Q: What does r²SCAN+rVV10 give for a gain peak (mostly the N-H stretch of weakly hydrogen-bonded NH2 bonded to Hf and Si) in the infrared difference spectrum (after less before, reacting groups only, field normal to the surface, 20 cm-1 line width) of the step N-H* + Hf(NEtMe)4 → N-Hf(NEtMe)3* + HNEtMe on NH2-functionalized (101) face of α-cristobalite SiO2 (4.9 groups/nm²) (1.6 nm² cell) (remark: such values missed their lab check in r2SCAN+rVV10; one of several forms of this termination; the product may have lower forms)?
A: The harm. freq. is 3447 cm^-1.